Simulation summary

We ran r²SCAN on CaMg2NBi in P4/mmm and found that its average volume per atom is 19.2 Å³/atom.

When Pb3Sn2S3Se2 in R3m is calculated with PET-MAD-S 1.6 (machine-learned potential), the softest optical mode frequency at q = 0 (negative if unstable) is 24.69 1/cm.

We ran LDA on BeCu2GeS4 in I-42m and found that its hole eff. mass (directional harmonic avg.) is 0.310 m₀, its G_VRH is 44.03 GPa, its isotropic Young's modulus in the Voigt–Reuss–Hill (VRH) scheme is 115.1 GPa, its single-crystal elastic constant C11 is 133.7 GPa and its single-crystal elastic constant C12 is 79.10 GPa.

We ran OFR2 on TiVGe in I4/mmm and found that its density of states within about 0.2 eV of the Fermi energy is 0.548 states/eV per atom.

We ran PBEsol on BaYNO in P4/mmm and found that its G_VRH is 65.97 GPa, its isotropic Young's modulus in the Voigt–Reuss–Hill (VRH) scheme is 165.0 GPa, its single-crystal elastic constant C11 is 228.0 GPa, its single-crystal elastic constant C12 is 90.04 GPa, its single-crystal elastic constant C13 is 55.92 GPa and its single-crystal elastic constant C33 is 157.7 GPa.

We ran PBEsol+DMFT on NbMoSSe3 in P3m1 and found that its maximum long-time d-shell magnetic moment in the paramagnetic phase is 0.250 μB, its maximum instantaneous local moment of a d shell is 1.764 μB and its m*/m_band is 1.158.

We ran HSE06 on Tl2HSBr in P21/m (-1% uniaxial deformation along [100]) and found that its calculated band gap is 2.43 eV.

We ran r²SCAN on Mg2Cd2Te3S in Pm and found that its ε(0) is 7.7.